bare a-HfO₂, tricarbonyl(trimethylenemethane)ruthenium adsorbed on a full inhibitor layer of aniline (bound by aniline → C6H6N* + H*; 1.7 per nm²), slab cell with a surface area of 1.19 nm² by transition-state theory on rev-vdW-DF2//r2SCAN+rVV10 (remark: not checked against measurements; one patch of a glass that a learned potential made; with estimated vibrations) → Arrhenius activation energy E_a,des for desorption of the intact molecule, T = 250 °C 0.53 eV, 150 °C rate constant for desorption as the intact molecule, as log10(k/s⁻¹) 11.2, 250 °C rate constant for desorption as the intact molecule, as log10(k/s⁻¹) 12.5
OH-terminated amorphous SiO₂ (4.1 OH nm⁻²), H2O adsorbed on a full inhibitor layer of (dimethylamino)dimethyl(octyl)silane (bound by SiMe2(nOct)(NMe2) + H* → SiC10H23* + C2H7N; 2.8 per nm²), slab cell with a surface area of 1.45 nm² by transition-state theory on r2SCAN+rVV10 (remark: this method missed its lab check on layers' densities and losses; one patch of a glass that a learned potential made; the reference surface relaxed to a lower form; the slab has a lower form) → Arrhenius activation energy E_a,des for desorption of the intact molecule, T = 250 °C 0.29 eV, log10 of the desorption prefactor of the molecularly adsorbed species in s⁻¹ at 250 °C 14.9, 150 °C rate constant for desorption as the intact molecule, as log10(k/s⁻¹) 11.4, 250 °C rate constant for desorption as the intact molecule, as log10(k/s⁻¹) 12.1, 350 °C rate constant for desorption as the intact molecule, as log10(k/s⁻¹) 12.5, 450 °C rate constant for desorption as the intact molecule, as log10(k/s⁻¹) 12.8
bare Cu(111) surface, reaction Ru(dmpd)2 → C14H21Ru* + H* (by C-H scission; Ru(dmpd)2 = bis(2,4-dimethylpentadienyl)ruthenium), slab cell with a surface area of 1.48 nm² by optB88-vdW//r2SCAN+rVV10 (remark: r2SCAN+rVV10 missed its lab check on barriers) → activation energy from the adsorbed state 1.38 eV, E_TS relative to the separated reactants 0.37 eV
TiN(111), with a full layer of O in the places of the next N, and H on one O in three, carrying the product of O-H* + CoCp2 → O-Co(C5H5)* + CpH, reaction Co(C5H5)* + H2 → CoH(C5H5)* + H* (with that H on an atom that held the fragment), lateral cell area 0.93 nm², under 10 Pa of gas by transition-state theory on optB88-vdW//r2SCAN+rVV10 (remark: not checked against measurements; the precursor's own reaction is doubtful; the product can fall back, so it assumes a further step that takes 1 s; the reference surface isn't in its lowest form; with estimated vibrations) → log10(net TOF / s⁻¹) at 150 °C, without competing reactions -15.8, log10(net TOF / s⁻¹) at 250 °C, without competing reactions -15.1, log10(net TOF / s⁻¹) at 350 °C, without competing reactions -14.7, log10(net TOF / s⁻¹) at 450 °C, without competing reactions -14.3
bare W(110) surface, reaction Mo(PhEt)2 → C16H19Mo* + H* (by C-H scission; Mo(PhEt)2 = bis(ethylbenzene)molybdenum) at a full inhibitor layer of butanethiol (bound by BuSH → C4H9S* + ½ H2; 6.1 per nm²), less one molecule per cell,, slab cell with a surface area of 1.48 nm² by r2SCAN+rVV10 (remark: not checked against measurements; an unconfirmed saddle; the reference layer relaxed to a lower form) → activation energy from the adsorbed state 1.68 eV
bare Ru(0001) surface, reaction Ru(EtCp)2 → C14H17Ru* + H* (by C-H scission; Ru(EtCp)2 = bis(ethylcyclopentadienyl)ruthenium) at a full inhibitor layer of FC6H4NH2 (bound by FC6H4NH2 → C6H5NF* + ½ H2; 2.5 per nm²), less one molecule per cell,, lateral cell area 1.57 nm², under 10 Pa of gas by transition-state theory on optB88-vdW//r2SCAN+rVV10 (remark: not checked against measurements; with estimated vibrations) → Arrhenius E_a of the reaction from the adsorbed state at 250 °C 0.51 eV, lg(k/s⁻¹) for the reaction starting from the adsorbed state, 250 °C 7.9, log10 k_r (reverse reaction, k_r in s⁻¹) at 250 °C 7.5, log10 of the reactive sticking probability at 250 °C -0.3
bare Mo(110) surface, H2 adsorbed on a full inhibitor layer of trimethylamine (bound by NMe3 → C3H8N* + ½ H2; 3.3 per nm²), slab cell with a surface area of 1.54 nm² by transition-state theory on r2SCAN+rVV10 (remark: this method missed its lab check on layers' densities and losses) → Arrhenius activation energy E_a,des for desorption of the intact molecule, T = 250 °C 0.01 eV, log10 of the desorption prefactor of the molecularly adsorbed species in s⁻¹ at 250 °C 13.0, 150 °C rate constant for desorption as the intact molecule, as log10(k/s⁻¹) 12.8, 250 °C rate constant for desorption as the intact molecule, as log10(k/s⁻¹) 12.8, 350 °C rate constant for desorption as the intact molecule, as log10(k/s⁻¹) 12.8, 450 °C rate constant for desorption as the intact molecule, as log10(k/s⁻¹) 12.8